Calculated properties

* β-ZrF4(100) bearing one additional ZrF4 unit, reaction ZrCl2* + 2 F* → ZrF2Cl2(g) at the added Zr atom (originally bonded to 6 F), lateral cell area of 1.54 nm²: RPBE//r2SCAN+rVV10 (remark: not checked against measurements) desorption energy of the etch product -0.48 eV
* amorphous Al2O3 with 7.2 F per nm², reaction Al(NH3)2* + 3 F* → Al vacancy + AlF3(NH3)2(g) at a top Al atom (originally bonded to 2 O and 2 F), 1.11 nm² cell: HSE06-D3(BJ)//r2SCAN+rVV10 (remark: not checked against measurements; a state may be metastable; one patch of a glass that a learned potential made; the surface is metastable, as it has a lower form) desorption energy of the etch product 2.96 eV
* ZnF2(110) facet, reaction ZnBr* + F* → Zn vacancy + ZnFBr(g) at a top Zn atom (originally bonded to 5 F), lateral cell area of 1.65 nm²: RPBE//r2SCAN+rVV10 (remark: not checked against measurements) desorption energy of the etch product 1.23 eV
* HfF4 (amorphous), reaction Hf(py)* + 4 F* → Hf vacancy + HfF4(py)(g) (py = pyridine) at a top Hf atom (originally bonded to 6 F), lateral cell area of 1.39 nm²: rev-vdW-DF2//r2SCAN+rVV10 (remark: not checked against measurements; one site of one small amorphous model) desorption energy of the etch product 2.78 eV
* LaF3(0001) facet, reaction La(OiPr)* + 2 F* → La vacancy + LaF2(OiPr)(g) at a top La atom (originally bonded to 9 F), lateral cell area of 1.33 nm²: r2SCAN+rVV10 (remark: not checked against measurements) desorption energy of the etch product 6.58 eV
* fluorinated ZnO(10-10) in the wurtzite structure, 11.9×10¹⁴ F/cm², reaction ZnBr* + F* → Zn vacancy + ZnFBr(g) at a top Zn atom (originally bonded to 4 F and 1 O), lateral cell area of 1.34 nm²: ωB97M-V//r2SCAN+rVV10 (remark: not checked against measurements; the surface is metastable, as it has a lower form) desorption energy of the etch product 2.57 eV
* FeCl2(10-14), reaction Fe(acac)2* → Fe vacancy + Fe(acac)2(g) at a top Fe atom (originally bonded to 5 Cl), 1.50 nm² cell: RPBE//r2SCAN+rVV10 (remark: not checked against measurements; includes a rearrangement of the surface; its electronic state is in doubt; the vacancy's form may be peculiar to r2SCAN+rVV10) desorption energy of the etch product -1.70 eV
* SnF4(001), reaction Sn(py)2* + 4 F* → Sn vacancy + SnF4(py)2(g) (py = pyridine) at a top Sn atom (originally bonded to 6 F), 1.65 nm² cell: HSE06-D3(BJ)//r2SCAN+rVV10 (remark: not checked against measurements; a state may be metastable) desorption energy of the etch product 3.85 eV